First-principles data

SevenNet-0 (machine-learned potential) predicts that RbNa₂As (rubidium sodium arsenide) (R3̄m, rhombohedral) (remark: doubtful: it relaxed to a cell whose proportions differ from the given one's by over 8%) has an elastic modulus C44 of 4.92 GPa, a Poisson's ratio (Hill) of 0.245, an isotropic aggregate VP of 3.205 km/s, a transverse sound velocity vt of the polycrystalline aggregate of 1.864 km/s and an elastic-constant Debye temperature TD of 191.7 K.
PET-MAD-S 1.6 (machine-learned potential) gives MoRuGe (molybdenum ruthenium germanide) (P6̄m2, hexagonal) an elastic modulus C44 of 65.23 GPa, a Poisson's ratio (Hill) of 0.320, an isotropic aggregate VP of 5.492 km/s, a transverse sound velocity vt of the polycrystalline aggregate of 2.827 km/s and an elastic-constant Debye temperature TD of 386.0 K.
HISS gives MoCd₄ intermetallic (Im3̄m, cubic) an elastic modulus C44 of 34.63 GPa, a maximum local spin moment of 3.276 μB, a Poisson's ratio (Hill) of 0.306, an isotropic aggregate VP of 3.239 km/s, a transverse sound velocity vt of the polycrystalline aggregate of 1.712 km/s and an elastic-constant Debye temperature TD of 186.5 K.
PET-MAD-S 1.6 (machine-learned potential) predicts that CdZn₃Se₃Te (R3m, rhombohedral) has an elastic modulus C44 of 20.54 GPa, a Poisson's ratio (Hill) of 0.304, an isotropic aggregate VP of 3.932 km/s, a transverse sound velocity vt of the polycrystalline aggregate of 2.088 km/s and an elastic-constant Debye temperature TD of 235.7 K.
PBEsol predicts that Cd₃Hg₂S₃Se₂ (R3m, rhombohedral) has an elastic modulus C44 of 13.84 GPa, a Poisson's ratio (Hill) of 0.373, an isotropic aggregate VP of 3.534 km/s, a transverse sound velocity vt of the polycrystalline aggregate of 1.589 km/s and an elastic-constant Debye temperature TD of 179.1 K.
SevenNet-l3i5 (machine-learned potential) gives Mg₃HgO₄ (magnesium mercury oxide) (P4/mmm, tetragonal) an elastic modulus C44 of 52.25 GPa, a Poisson's ratio (Hill) of 0.329, an isotropic aggregate VP of 5.867 km/s, a transverse sound velocity vt of the polycrystalline aggregate of 2.961 km/s and an elastic-constant Debye temperature TD of 438.7 K.
SevenNet-l3i5 (machine-learned potential) gives ZrNi₂B₂ (zirconium nickel boride) (I4/mmm, tetragonal) an elastic modulus C44 of 105.2 GPa, a Poisson's ratio (Hill) of 0.300, an isotropic aggregate VP of 6.903 km/s, a transverse sound velocity vt of the polycrystalline aggregate of 3.689 km/s and an elastic-constant Debye temperature TD of 559.2 K.
PET-MAD-S 1.6 (machine-learned potential) gives In₄AlAs₄Sb (R3m, rhombohedral) an elastic modulus C44 of 21.15 GPa, a Poisson's ratio (Hill) of 0.304, a calculated Vickers hardness (empirical relation) of 3.664 GPa, an isotropic aggregate VP of 4.048 km/s, a transverse sound velocity vt of the polycrystalline aggregate of 2.146 km/s and an elastic-constant Debye temperature TD of 233.5 K.
PET-OMAD-S (machine-learned potential) predicts that Mg2Cd2BeTe5 (R3m) has an elastic modulus C44 of 11.86 GPa, a Poisson's ratio (Hill) of 0.345, an isotropic aggregate VP of 3.456 km/s, a transverse sound velocity vt of the polycrystalline aggregate of 1.681 km/s and an elastic-constant Debye temperature TD of 178.3 K.
PET-OMat-S (machine-learned potential) gives Sc₂TiMnAu₈ intermetallic (I4/mmm, tetragonal) an elastic modulus C44 of 57.33 GPa, a Poisson's ratio (Hill) of 0.339, an isotropic aggregate VP of 3.697 km/s, a transverse sound velocity vt of the polycrystalline aggregate of 1.824 km/s and an elastic-constant Debye temperature TD of 233.2 K.
PET-OMAD-S (machine-learned potential) predicts that TaMo2Ga (P4/mmm) has an elastic modulus C44 of 68.71 GPa, a Poisson's ratio (Hill) of 0.343, an isotropic aggregate VP of 5.048 km/s, a transverse sound velocity vt of the polycrystalline aggregate of 2.469 km/s and an elastic-constant Debye temperature TD of 330.6 K.
PET-MAD-S 1.6 (machine-learned potential) predicts that CaPdAgZn intermetallic (R3m, rhombohedral) has an elastic modulus C44 of 19.54 GPa, a Poisson's ratio (Hill) of 0.293, an isotropic aggregate VP of 3.679 km/s, a transverse sound velocity vt of the polycrystalline aggregate of 1.990 km/s and an elastic-constant Debye temperature TD of 240.8 K.